DFT results

DD-r2SCAN run on gallium nitride (GaN), Ga monovacancy neighboring a substitutional Mg impurity at the Ga site, M_tot = 1 μ_B at q = +1, M_tot = 0 μ_B at q = 0 (remark: the carrier changes its orbital on the way; such barriers missed their lab check, and real ones can be far lower) finished: electron capture barrier Eb (classical, CCD, initial charge state q = +1) = 0.98 eV, Marcus barrier height for electron trapping at the defect with charge +1 = 1.08 eV, Eb (Marcus), hole capture, q = 0 = 0.19 eV
HISS run on 4H-SiC [#186], substitutional Mg impurity at the Si site neighboring a substitutional B impurity at the C site, hk configuration, Si(h) and C(k) sites, total magnetic moment 1 μ_B for q = 0 and 0 μ_B for q = -1 (remark: one charge is never the lowest (negative U); from an extrapolated curve; such barriers missed their lab check, and real ones can be far lower) finished: classical barrier to hole trapping by the defect in charge state -1, from configuration-coordinate curves = 0.17 eV
r2SCAN run on monoclinic HfO2 [P21/c], Ti on Hf's site next to interstitial H, net spin 0 μB at charge +1 and 1 μB at charge 0, in a metastable form at charge +1 (remark: the host also self-traps holes; such barriers missed their lab check, and real ones can be far lower) finished: classical barrier to hole trapping by the defect in charge state 0, from configuration-coordinate curves = 1.20 eV, Eb (Marcus), hole capture, q = 0 = 1.04 eV
r2SCAN run on rutile (TiO2), substitutional Fe impurity at the Ti site, M_tot = 5 μ_B at q = -1, M_tot = 4 μ_B at q = -2 (remark: depends on the cell's size; from an extrapolated curve; such barriers missed their lab check, and real ones can be far lower) finished: electron capture barrier Eb (classical, CCD, initial charge state q = -1) = 0.03 eV, Marcus barrier height for electron trapping at the defect with charge -1 = 0.04 eV